Computed values

GaAl6N7 (R3m), at 20 GPa | DFT-PBEsol | atomic volume 9.8 A^3/atom
In2GeSiO7 (Cm), +1.6% biaxial strain in the (001) plane | DFT-PBEsol | atomic volume 12.7 A^3/atom
W2MoVS8 (Pmm2), -2% uniaxial strain along [001] | vdW-DF-C09 | DOS near EF (about ±0.4 eV) 0.244 states/eV per atom
HfPdTe4 (P-3m1) | r2SCAN+rVV10 | DOS near EF (about ±0.2 eV) 0.266 states/eV per atom
Ga2TeSe (Cm), +1.5% shear strain between [100] and [010] | LDA+SOC | DOS near EF (about ±0.2 eV) 0.023 states/eV per atom
YAl3O6 (C2/m) | DFT-PBE | atomic volume 11.7 A^3/atom
Hf2NbMoN4 (P3m1), -0.8% biaxial strain in the (0001) plane | DFT-r2SCAN | DOS near EF (about ±0.2 eV) 0.455 states/eV per atom
CuFe2Sn2 (Pmma) | DFT-PBE | lattice parameter a 5.227 Å | lattice parameter b 4.349 Å | c-axis length 7.222 Å
Si3C2Ge (P3m1), at 6 GPa | PET-MAD-S 1.6 (machine-learned potential) | atomic volume 12.5 A^3/atom
Mg3Si2GeP6 (P31m) | MACE-MPA-0 (machine-learned potential) | Voigt–Reuss–Hill shear modulus 15.76 GPa | E_Hill 43.00 GPa | elastic modulus C11 63.80 GPa | elastic modulus C12 44.11 GPa | elastic modulus C13 36.18 GPa | elastic modulus C33 130.6 GPa
Sn3Ge3N8 (R3) | DFT-PBEsol (remark: doubtful) | lattice parameter a 10.06 Å
Cd2MnZnTe4 (Cm), +3% uniaxial strain along [100], other dimensions held | DFT-PBEsol | mean nearest-neighbour distance 2.721 Å | shortest bond length from Mn to its first coordination sphere 2.708 Å | d_max from Mn to its first coordination shell 2.746 Å
BaPbHf2O6 (Pm) | DFT-PBEsol | heat of formation -3.07 eV atom⁻¹
Sb2TlP3 (P-6m2) | WC | DOS near EF (about ±0.2 eV) 0.554 states/eV per atom
Ir2Pd (I4/mmm), -3% uniaxial strain along [001] | DFT-PBE | atomic volume 14.6 A^3/atom
PdNiGe (P3m1), -1.6% biaxial strain in the (0001) plane | DFT-PBE | lattice parameter a 4.002 Å | c-axis length 6.197 Å | volumetric mass density 9.183 g/cm3 | mean nearest-neighbour distance 2.411 Å | shortest bond length from Pd to its first coordination sphere 2.445 Å | d_max from Pd to its first coordination shell 3.325 Å [experiment: unstrained PdNiGe (PbFCl type, P4/nmm): density = 9.74 g/cm³ (X-ray density, X-ray diffraction)]